First-principles data

DFT-PBE run on BiSb5Te9, two-dimensional crystal, uniaxial ε = +1% along the shortest lattice translation finished: electron affinity = 4.47 eV